First-principles data

| Formula | Space group | Theory | Remark | Result |
|---|---|---|---|---|
| Fr2SCl6 | Fm-3m | r²SCAN+rVV10 shifted to the HSE06 gap | - | energy at which direct absorption first reaches 10 per micrometre 3.26 eV; direct absorption coefficient at 589 nm 0.00 per μm; ideal solar cell efficiency for a 0.5 μm thick absorber with direct absorption only 2.6 % |
| Al3PtPd3Ge | R3 | r2SCAN | metallic, and in good metals electrons carry most of the heat | Pugh's ratio B/G 2.47; longitudinal speed of sound 5.28 km s⁻¹; shear wave velocity 2.70 km s⁻¹; average sound velocity 3.03 km s⁻¹; θD 369 K; minimum phonon thermal conductivity 1.0 W/(m·K) |
| AgRh2Sr5 | I4/mcm | r2SCAN | - | ⟨q_Bader⟩(Sr) 1.14 e; ⟨q_Bader⟩(Rh) -1.96 e; ⟨q_Bader⟩(Ag) -1.76 e |
| MnCe3Cs3S8 | R-3m | r²SCAN+rVV10 | - | net spin moment 0.40 μB/atom |